compound  symmetry  system  theory  remark  result
YPd₅Sn intermetallic  P4/mmm  neutral yttrium antisite on the tin site (Y_Sn), 28-atom cell, from the pure elements  PET-OMat-S (machine-learned potential)  -  formation energy 0.32 eV
Ag₃Cu₂Al₃ intermetallic  P3m1  neutral vacancy on the aluminum sublattice (V_Al) (next to 6 Ag and 6 Al), 32-atom cell, from the pure elements  HSE06  doubtful: it includes the strain energy of another functional's geometry  formation energy 0.53 eV
Mg₃Y₃Hg₃Tl₂In  Imm2  -  PET-MAD-S 1.6 (machine-learned potential)  -  transverse speed of sound in a polycrystal 1.224 km/s; elastic Debye temperature 143.6 K
RuCo₂Ni intermetallic  P6̄m2  (112̄0) surface, 5.1 Å film  GGA-PBEsol  -  surface energy 2.99 J/m²
HfNbAu intermetallic  P4/nmm  (100) surface, 3.4 Å film  HSE06  -  work function 3.72 eV
LuSb2O4Cl  P4/mmm  neutral Sb-on-Lu antisite, 32-atom cell, from the pure elements  r2SCAN+D3(BJ)  -  formation energy 7.99 eV
LiCa₂RuO₆ (lithium calcium ruthenium oxide)  P2₁/c  neutral ruthenium antisite on the lithium site (Ru_Li), 40-atom cell  BLYP  -  density of states within about 0.4 eV of the Fermi level 0.481 states/eV per atom; spin polarisation near the Fermi level 39.46 %; net spin moment of the cell 7.847 μB; largest spin moment on one atom 1.103 μB
Cd₃Zn₂Te₅ (cadmium zinc telluride)  Cm  -  r²SCAN  -  formation energy -0.56 eV per atom
TaCuZn2  P4mm  (110) surface, 4.0 Å film  r2SCAN+D3(BJ)  -  surface energy 2.05 J/m²
sodium trithiophosphate  Cmc2₁  selenium dopant on a sulfur site (Se_S) (5-fold site), 16.7% Se  EV93  -  calculated widest gap near the Fermi level 3.095 eV; calculated gap between filled and empty levels 3.095 eV
NbV₃O₁₀ (niobium vanadium oxide)  Pm  -  r2SCAN+rVV10  -  electron effective mass 2.59 electron masses
BaPt₂In intermetallic  R3̄m  -  GGA-PBEsol  -  bulk modulus 63 GPa
CdHg₄S₅ (cadmium mercury sulfide)  Cm  -  PET-MAD-S 1.6 (machine-learned potential)  -  volume 26.0 Å³ per atom
Pt₂Co₅Al₇ intermetallic  P2/m  -  BEEF-vdW  -  volume 12.6 Å³ per atom
TiIrCuAl intermetallic  F4̄3m  (110) surface, 4.3 Å film  HSE06  doubtful: it includes the strain energy of another functional's geometry  surface energy 1.95 J/m²
Mg₆ZnGa intermetallic  Amm2  cadmium dopant on a gallium site (Cd_Ga), 1 in 8  r²SCAN  doubtful  substitution energy -0.07 eV
Nb3VMo2Si4  Amm2  -  r²SCAN  -  formation energy -0.55 eV per atom
Sc₂RuSn intermetallic  -  (110) film, about 9 Å thick (on the ordered crystal's own axes), with Fe for the outermost Ru  HSE06  doubtful: the result may owe much to the strain of another method's geometry  density of states within about 0.2 eV of the Fermi level 0.454 states/eV per atom
K₂Na₂SSe  P4mm  arsenic dopant on a sulfur site (As_S), 1 in 4  r²SCAN  doubtful: differences from other cells or methods may come from unequal k-meshes, smearings or other settings  largest spin moment on one atom 0.567 μB
HfMnIrRh intermetallic  F4̄3m  -  GGA-PBEsol  -  density of states within about 0.4 eV of the Fermi level 0.442 states/eV per atom; spin polarisation near the Fermi level -15.26 %; largest spin moment on one atom 3.878 μB
Sc₂SnO₂ (scandium tin oxide)  I4/mmm  (100) surface, 3.6 Å film  rVV10  -  surface energy 0.99 J/m²
LaIrZn intermetallic  Pnma  (100) surface, 10.6 Å film  r²SCAN  -  mean distance to the nearest neighbour 2.690 Å; distance between the film's outermost nuclei 9.977 Å; shortest distance between two atoms 2.489 Å
RuCu₂O₅ (ruthenium copper oxide)  C2/m  neutral ruthenium antisite on the copper site (Ru_Cu) (4-fold site), 32-atom cell  r²SCAN  -  density of states within about 0.4 eV of the Fermi level 0.597 states/eV per atom
Ta₃Nb₄Co₆ intermetallic  R3̄m  -  PET-OMat-S (machine-learned potential)  -  shear modulus (Hill average) 85.72 GPa; Young's modulus (Hill average) 224.5 GPa; elastic constant C11 328.9 GPa; elastic constant C12 124.2 GPa; elastic constant C13 130.9 GPa; elastic constant C33 338.0 GPa